First-principles data

Calculations on CH2CH2OH adsorbed on Mo(110) precovered with 2.3 (EtCp) per nm² (1.75 nm² cell) with rev-vdW-DF2 yield a smallest bond length between C of the adsorbate and Mo of the surface of 2.30 angstrom, a smallest bond length between O of the adsorbate and Mo of the surface of 2.31 angstrom, a r_max(C–H), adsorbate-internal bonds of 1.13 angstrom, a C-C bond length of the adsorbed species of 1.51 angstrom, a C-O bond length of the adsorbed species of 1.46 angstrom and an O-H bond length of the adsorbed species of 0.99 angstrom.